According to MS0, SnGe2Pb2 (space group Imm2) (remark: doubtful: it includes the strain energy of another functional's geometry) has a formation enthalpy of 0.18 eV/atom.
At the BEEF-vdW level, Ir4CuNi3 (space group Fmm2) shows a cell volume per atom of 13.2 Å³/atom.
According to GGA-PBEsol, Ca4ZnO5 (space group I4) (remark: doubtful) has a hole effective mass (harmonic mean over directions) of 2.353 m_0.
According to HSE06+D3, carbon dioxide-I (at p = 2 GPa) has a lowest zone-center optical phonon frequency (negative if imaginary) of 88.38 cm⁻¹.
At the LDA level, Ti3Ta3C4 (space group P3m1) (remark: doubtful: it includes the strain energy of another functional's geometry) shows a formation enthalpy of -0.60 eV/atom.
According to LDA, scheelite-type calcium selenate has a CBM effective mass of 0.57 m_0.
According to LDA, B2 TiRu has a DOS within ~0.2 eV of E_F of 0.271 states/eV per atom and an average Fermi velocity of 7.029 10⁵ m/s.
According to r²SCAN+rVV10, Ta2Ni3PdAu2 (space group C222) has a computed energy band gap of 0.00 eV.